Calculated properties

formula & case & theory & remark & result \\
\hline
diamond cubic elemental silicon & Ni$_\text{i}$–S$_\text{Si}$ pair, net spin moment: 1 μB for charge +1, 0 μB for charge 0, metastable defect configuration for charge +1 & HSE & it has rearranged away from the named sites; such barriers missed their lab check, and real ones can be far lower & electron capture barrier from Marcus theory (initial charge state +1) 0.21 eV; non-radiative hole-capture barrier by Marcus theory, starting from charge state 0 0.10 eV \\
wurtzite Al$_{0.75}$Sc$_{0.25}$N doped with 16.7% Y on the cation sites & zero stress, single Al$_{28}$Sc$_{12}$Y$_{8}$N$_{48}$ SQS, homogeneous polarization switching via the nonpolar h-BN-like phase & r²SCAN & - & switched charge density along c divided by two (P$_{s}$) 101.1 μC/cm2 \\
gaseous Ir(OAc)3 & name: tris(acetato)iridium & ωB97M-V without VV10//ωB97X-D3(BJ) & not checked against measurements & mean static electronic polarizability ⟨α⟩ 18.9 Å^3 \\
deposition reaction RuO$_{4}$ + 4 CO → Ru + 4 CO$_{2}$ (solid Ru, all other species gaseous) & - & CCSD(T) with measured sublimation enthalpies & - & enthalpy of reaction at 298 K -9.43 eV \\